First-principles data

Task: estimate the GGA-PBEsol result for the (11-20) surface of γ-MoC (P-6m2) (4.3 Å film).
Answer: DOS near E_F (about ±0.2 eV) 0.663 states/eV per atom

Q: What does WC give for chalcopyrite CdSiAs2 (I-42d)?
A: The E_f is -0.09 eV per atom.
When CdSiAs2 (I-42d) is measured, the formation enthalpy is -74.5 kJ/mol, or -0.193 eV/atom.

Q: What does PBE+D3(BJ) give for a neutral P-on-As antisite (site 8 of 8) in As4P (Cm) (30-atom cell, P-rich)?
A: The E_f is 0.09 eV.

Q: What does GGA-PBEsol give for Sn₃S₂Se (Fmmm)?
A: The volume is 24.6 Å³ per atom.

Task: estimate the GGA-PBEsol result for the neutral point defect V_Hg (site 1 of 3) in CdHg₅Te₆ (P1) (24-atom simulation cell, with respect to the elemental phases).
Answer: E_f 1.38 eV

Task: estimate the HSE06 hybrid DFT result for a (10-10) film of CrTe (thickness t ≈ 10 Å).
Answer: largest atomic spin magnetic moment 3.992 Bohr magnetons

Q: What does GLLB-SC give for a sheet of HfSSe (Cm) (1 layer)?
A: The orientationally averaged effective hole mass (harmonic average) is 0.250 m₀.

Task: estimate the GGA-PBEsol result for the (11-20) surface of Nb2CN (R-3m) (6.3 Å film).
Answer: work function φ 3.87 eV

Q: What does DFT-LDA give for Sc₃CuS₃Te₂ (P6̄2m) (remark: doubtful: it includes the strain energy of another functional's geometry)?
A: The E_f is -0.99 eV per atom.

Task: estimate the r2SCAN meta-GGA result for ordered Cd₀.₁₂₅Zn₀.₈₇₅S (P3m1).
Answer: cell parameter a 3.844 Å and lattice parameter c 25.31 Å

Q: What does r²SCAN+SOC give for the point defect As_Si (next to 2 Si, 4 Ti and 2 Zr) in ordered Zr₀.₂₅Ti₀.₇₅Si₂ (Amm2) (1/24 substitution)?
A: The DOS near E_F (about ±0.4 eV) is 0.301 states/eV per atom.

Task: estimate the SevenNet-0 (machine-learned potential) result for PbSbAsO₆ (P312).
Answer: E_f -1.37 eV per atom